First-principles data

According to DFT (r2SCAN), Ga23O27N5 (P1, no. 1) has a mean Bader charge on gallium atoms of 1.92 e, a mean Bader charge on oxygen atoms of -1.33 e and a mean Bader charge on nitrogen atoms of -1.66 e. At the DFT (r2SCAN) level, ScInS2 (R3m, no. 160) shows a mean Bader charge on scandium atoms of 1.86 e, a mean Bader charge on indium atoms of 0.69 e and a mean Bader charge on sulfur atoms of -1.27 e. According to r2SCAN+rVV10, Ca2AsP (P-6m2, no. 187) has a mean Bader charge on calcium atoms of 1.42 e, a mean Bader charge on arsenic atoms of -1.41 e and a mean Bader charge on phosphorus atoms of -1.43 e. According to DFT (r2SCAN), FeRh14Cu (Amm2, no. 38) has a mean Bader charge on iron atoms of 0.76 e, a mean Bader charge on rhodium atoms of -0.07 e and a mean Bader charge on copper atoms of 0.19 e. At the DFT (r2SCAN) level, Pt2Ag5 (C2/m, no. 12) shows a mean Bader charge on platinum atoms of -0.38 e and a mean Bader charge on silver atoms of 0.15 e. At the DFT (r2SCAN) level, ZnSbF5 (C2/c, no. 15) shows a mean Bader charge on zinc atoms of 1.55 e, a mean Bader charge on antimony atoms of 2.27 e and a mean Bader charge on fluorine atoms of -0.76 e. According to DFT (r2SCAN), Ir2MoAl (P4/mmm, no. 123) has a mean Bader charge on iridium atoms of -1.61 e, a mean Bader charge on molybdenum atoms of 0.95 e and a mean Bader charge on aluminum atoms of 2.26 e. According to DFT (r2SCAN), TaMn2B4 (Immm, no. 71) has a mean Bader charge on tantalum atoms of 1.61 e, a mean Bader charge on manganese atoms of 0.72 e and a mean Bader charge on boron atoms of -0.76 e.